DFT results

orthorhombic Ti2W (space group Cmcm) by HSEsol+SOC -> calculated bandgap energy 0.0 eV